crystal, symmetry, system, functional, remark, traction (at a rigid opening of 2.2 Å) [GPa]
ruthenium, P6₃/mmc, "decohesion at a (0001) layer of manganese atoms substituting for ruthenium, Mn areal density 3.95 nm⁻², i.e. 1 per 4 in-plane primitive cells, uncharged cell, interlayer spacing 2.13 Å at the cut", DFT-r2SCAN, r2SCAN probably overstates the clean faces' magnetism, 7.43